hydroxylated monoclinic HfO₂(1̄11) surface (2.3 terminal OH/nm², 2.3 bridging OH/nm²), surface O atom (bonded to 2 Hf, and to Al of the adsorbate; 0.7 Å below the adsorbate-free surface's top heavy atom) beside the adsorbed product of the step O-H* + AlEt3 → O-AlEt2* + C2H6, adsorbate coverage of 0.76 per nm² by r2SCAN+rVV10 (remark: the product may have lower forms) -> d_min(O–Hf) 2.06 angstrom, maximum bond distance r_max(O–Hf) 2.11 angstrom, interatomic distance of the O-Al bond (substrate to adsorbate) 1.78 angstrom